Q: What does HSE06 give for a complex of hydrogen in an interstitial position and substitutional yttrium on the hafnium site (H(i)–Y(Hf)) in m-HfO2 (charge -1, spin 1/2, about C1 symmetry, nucleus: Hf with 7 O at 2.12 to 2.24 Å and 1 H at 2.33 Å, with the most spin) (remark: hardly checked against measurements for such a metal; this charge is never the stable one; the orbital term is left out, and may be large; the isotropic part lacks core polarization)?
A: The ¹⁷⁷Hf isotropic hyperfine parameter a_iso is -15.1 MHz and the ¹⁷⁷Hf anisotropic hyperfine parameter b (A∥ = a + 2b) is 7.44 MHz.